| compound | case | functional | remark | initial-state Zn 1s binding-energy shift (relative to its element's mean in the defect-free film) [eV] | initial-state Zn 1s binding-energy shift (relative to the same atom without the defect) [eV] |
|---|---|---|---|---|---|
| amorphous oxide of Ga and Zn in the atomic ratio 1:1 | Zn atom (bonded to 4 O; 3.40 Å from the defect) at an O vacancy (charge 0; the missing O was bonded to 2 Ga and 1 Zn; nearest metals Zn at 1.4 Å, Ga at 1.7 Å, Ga at 3.0 Å, Ga at 3.1 Å and Ga at 3.4 Å) | DFT (r2SCAN) | not checked against measurements; a learned potential made the glass; with the core hole its sign may differ | -0.36 | 0.26 |
| amorphous oxide of In and Zn in the atomic ratio 1:3 | Zn atom (bonded to 4 O; 3.76 Å from the defect) at an O vacancy (charge 0; the missing O was bonded to 4 Zn; nearest metals Zn at 1.6 Å, Zn at 1.8 Å, Zn at 1.9 Å, Zn at 2.1 Å and Zn at 3.5 Å) | DFT (r2SCAN) | not checked against measurements; a learned potential made the glass; with the core hole its sign may differ | 0.09 | 0.07 |
| amorphous Ga-Zn oxide (Ga:Zn = 1:5) | Zn atom (bonded to 4 O; 3.75 Å from the defect) at an O vacancy (charge 0; the missing O was bonded to 4 Zn; nearest metals Zn at 1.3 Å, Zn at 1.7 Å, Zn at 1.8 Å, Zn at 2.9 Å and Zn at 3.5 Å) | DFT (r2SCAN) | not checked against measurements; a learned potential made the glass; with the core hole its sign may differ | -0.23 | -0.15 |
| amorphous Ga-Zn oxide (Ga:Zn = 1:2) | Zn atom (bonded to 4 O; 2.47 Å from the defect) at interstitial H (charge -1; as H on metal; nearest metals Zn at 1.6 Å, Zn at 1.7 Å, Zn at 2.3 Å, Zn at 2.5 Å and Ga at 2.9 Å) | DFT (r2SCAN) | not checked against measurements; a learned potential made the glass; usually not the lowest form at this charge; without the cell's charged background, about 0.2 eV higher per unit of positive charge; with the core hole its sign may differ | -0.37 | -0.28 |
| amorphous In-Zn oxide (In:Zn = 1:5) | Zn atom (bonded to 3 O; to 4 O without the defect; 3.05 Å from the defect) at interstitial H (charge -1; as a hydroxyl; nearest metals Zn at 2.4 Å, Zn at 2.4 Å, Zn at 2.4 Å, Zn at 2.6 Å and Zn at 2.7 Å) | DFT (r2SCAN) | not checked against measurements; a learned potential made the glass; metals trap two of the electrons, and in HSE06 such forms are almost never as stable as charge +1; includes a lasting rearrangement of the glass; without the cell's charged background, about 0.2 eV higher per unit of positive charge; with the core hole its sign may differ | 0.77 | 0.68 |
| amorphous oxide of Ga and Zn in the atomic ratio 2:1 | Zn atom (bonded to 5 O; 2.97 Å from the defect) at an O vacancy holding one H (charge -1; as H on metal; the missing O was bonded to 2 Ga and 1 Zn; nearest metals Ga at 1.7 Å, Zn at 2.0 Å, Ga at 2.5 Å, Zn at 3.0 Å and Ga at 3.1 Å) | DFT (r2SCAN) | not checked against measurements; a learned potential made the glass; metals trap two of the electrons; without the cell's charged background, about 0.2 eV higher per unit of positive charge; with the core hole its sign may differ | -0.17 | -0.05 |
| amorphous 5:1:6 indium-gallium-zinc oxide | Zn atom (bonded to 4 O; 2.40 Å from the defect) at interstitial H (charge -1; as a hydroxyl; nearest metals Zn at 2.2 Å, Zn at 2.4 Å, In at 2.5 Å, Zn at 2.7 Å and In at 2.7 Å) | DFT (r2SCAN) | not checked against measurements; a learned potential made the glass; it may ionize in a larger cell; metals trap two of the electrons, and in HSE06 such forms are almost never as stable as charge +1; without the cell's charged background, about 0.2 eV higher per unit of positive charge; with the core hole its sign may differ | -0.19 | -0.11 |